NiAs-type SnIr by WC → theoretical band gap Eg 0.0 eV
copper silicide Cu7Si (Fm-3m) by r2SCAN+SOC → E_form 0.0 eV/atom
MnTiF6 (R-3) by rev-vdW-DF2 → net magnetization 0.6 μB/atom
Sr2Ru4Si2AsP (Amm2) by mBEEF → near-Fermi-level density of states (DOS, window half-width ≈ 0.2 eV) 0.458 states/eV per atom
rock-salt MgSe, pressure: 3 GPa by DFT (PBEsol) → Tr(κL)/3 at room temperature 15.99 W/m-K, average κL at room temperature (isotopically pure) 16.65 W/m-K
lithium strontium silver oxide LiSr2AgO4 (P4/mmm) by r2SCAN meta-GGA → Tr(κL)/3 at room temperature 5.637 W/m-K, 300 K lattice thermal conductivity (LTC) transverse to the c axis 5.375 W/m-K, c-axis lattice thermal conductivity at room temperature 6.162 W/m-K, average κL at room temperature (isotopically pure) 5.701 W/m-K
AlGa3As2Sb2 (P3m1) by PET-MAD-S 1.6 (machine-learned potential) → C44 29.60 GPa, Poisson's ratio (Hill) 0.249, hardness (Vickers, empirical estimate) 5.307 GPa, longitudinal wave velocity of the polycrystalline aggregate 4.558 km/s, transverse sound velocity vt of the polycrystalline aggregate 2.636 km/s, elastic-constant Debye temperature TD 294.7 K
calcium platinum selenide Ca2PtSe (R-3m) by r2SCAN meta-GGA → hole effective mass (harmonic mean over directions) 0.310 m_0